Computed values

formula & space group & theory & mass density [g/cm^3] & cohesion energy [eV per atom] & Fermi-level density of states [per eV per atom] \\
\hline
monoclinic ordered W1.5Mo0.5N3 & No. 4 & r²SCAN & 11.57 & 6.27 & 0.06 \\
orthorhombic WLaB4 & No. 65 & r²SCAN+rVV10 & 8.78 & 6.80 & 0.03 \\